DFT results

HSE06 run on Ba₈CuGa₂ [C2/m, no. 12], (001)-oriented surface, 15.0 Å thick layer (remark: doubtful: it includes the strain energy of another functional's geometry) finished: specific surface energy = 0.37 J m⁻²
HSE06 run on L10 PtHg, (110)-oriented surface, 8.4 Å thick layer (remark: doubtful: it includes the strain energy of another functional's geometry) finished: specific surface energy = 0.97 J m⁻²
PBEsol+D3 run on Ba2AuSb [Fm-3m], (110) surface, 5.7 Å film (remark: doubtful: it includes the strain energy of another functional's geometry) finished: specific surface energy = 0.69 J m⁻²
PBEsol run on MgHg₂SSe₂ [Cmc2₁, no. 36], (010)-oriented surface, 3.6 Å thick layer finished: specific surface energy = 0.25 J m⁻²
HSE06 run on NbNi₈ [I4/mmm, no. 139], (100)-oriented surface, 3.7 Å thick layer (remark: doubtful: it includes the strain energy of another functional's geometry) finished: specific surface energy = 1.71 J m⁻²
r2SCAN+rVV10 run on Co2PtNi3Al6 [P2/m], (100) surface, 12.2 Å film (remark: doubtful: it includes the strain energy of another functional's geometry) finished: specific surface energy = 2.21 J m⁻²
r²SCAN run on AuInSb [F4̄3m, no. 216], (110)-oriented surface, 4.7 Å thick layer finished: specific surface energy = 0.40 J m⁻²
HISS run on K₂Pt [Fm3̄m, no. 225], (111)-oriented surface, 8.6 Å thick layer (remark: doubtful: it includes the strain energy of another functional's geometry) finished: specific surface energy = 0.16 J m⁻²
HISS run on Y₃Ge₂ [P4/mbm, no. 127], (100)-oriented surface, 3.8 Å thick layer (remark: doubtful: it includes the strain energy of another functional's geometry) finished: specific surface energy = 1.45 J m⁻²
r2SCAN+SOC run on HfAg [P4/nmm, no. 129], (001)-oriented surface, 19.6 Å thick layer finished: specific surface energy = 2.90 J m⁻²
PET-OMAD-S (machine-learned potential) run on Ca₂Ir₂Ga [Immm, no. 71], (100)-oriented surface, 4.0 Å thick layer finished: specific surface energy = 1.22 J m⁻²
r2SCAN+D3(BJ)-ATM run on NaReF₆ [Fm3̄m, no. 225], (110)-oriented surface, 8.9 Å thick layer (remark: doubtful: it includes the strain energy of another functional's geometry) finished: specific surface energy = 0.14 J m⁻²
HSE06 run on GaAlS₂Se [Cm, no. 8], (010)-oriented surface, 9.3 Å thick layer (remark: doubtful: the cells may differ in a second way, such as a distortion that only some of them made, so their differences needn't come from the stated change) finished: specific surface energy = 0.42 J m⁻²
PET-OMAD-S (machine-learned potential) run on ordered PbSe₀.₅Te₀.₅ [P2/m, no. 10], (110)-oriented surface, 7.7 Å thick layer finished: specific surface energy = 0.42 J m⁻²
vdW-DF2 run on Zr2Mo3Ge4 [P21/c], (010) surface, 10.2 Å film (remark: doubtful: it includes the strain energy of another functional's geometry) finished: specific surface energy = 1.24 J m⁻²
SevenNet-l3i5 (machine-learned potential) run on Mn [Pm3̄n, no. 223], (111)-oriented surface, 6.6 Å thick layer finished: specific surface energy = 2.93 J m⁻²